DFT results

Cs2Hg3Se4 (space group Ibam, no. 72)
functional: r2SCAN+rVV10
calculated least direct gap with spin-orbit coupling: 1.70 eV
observed: band gap 2.6 eV

Ca2MgIr4Ga3 (space group P-4m2)
functional: r²SCAN
energy of formation: -0.59 eV per atom

K2InPuBr6 (space group P21/c)
functional: r2SCAN+rVV10 shifted to the HSE06 gap
calculated onset above band gap: 0.25 eV
onset of direct absorption at 10 per μm: 4.86 eV
direct absorption at 589 nm: 0.00 per μm
efficiency of an ideal solar cell 0.5 μm thick by direct absorption: 5.2 %

Tm3Ru2Ge3 (space group Cmcm, no. 63)
functional: r²SCAN
colour CIELAB (L*): 72
colour CIELAB (a*): 1
colour CIELAB (b*): 1
colour CIELAB (C*): 1

Sr2PtAg2 (space group Cmcm, no. 63)
functional: r²SCAN
mean Bader basin volume (Sr): 20.3 Å³
mean Bader basin volume (Pt): 31.1 Å³
mean Bader basin volume (Ag): 30.8 Å³

SnSiF6 (space group C2/c)
functional: r²SCAN
bulk modulus: 28 GPa

Pb2PdBr6 (space group P2_1/c, no. 14)
functional: r2SCAN+rVV10
calculated least direct gap with spin-orbit coupling: 1.40 eV

WMn2P12 (space group C2/c)
functional: r²SCAN
cohesive energy with spin-orbit coupling: 3.97 eV/atom